GaAlBN3 (No. 4), neutral Ga monovacancy, supercell of 36 atoms by PBEsol (remark: doubtful: the cell isn't fully relaxed) -> total spin magnetic moment of the cell 3 Bohr magnetons, largest local magnetic moment (spin contribution) 0.437 Bohr magnetons